DFT results

chalcopyrite silver gallium disulfide(110) surface (8.2 Å thick layer) was studied in LDA, where its VBM depth below vacuum equals 6.19 eV.